DFT results

Formula	Space group	System	Functional	Remark	Formation enthalpy [eV]
NbPt2Si3	Pmc2_1	neutral vacancy on the Pt sublattice (10-fold site), 24-atom cell, chemical potentials of the pure elements	r2SCAN	-	2.57
B2 NiGa	-	neutral vacancy on the Ni sublattice, Ga-rich environment, 32 atoms per supercell	PET-MAD-S 1.6 (machine-learned potential)	-	-0.52
Bi2Te2Se	-	neutral Bi on the Se site in a sheet, 35-atom cell, chemical potentials of the pure elements	revPBE	doubtful: it includes the strain energy of another functional's geometry	2.04
HfTi2N3	I4/mmm	neutral Hf-on-Ti antisite, 30-atom cell, from the pure elements	PET-OMat-S (machine-learned potential)	-	-0.02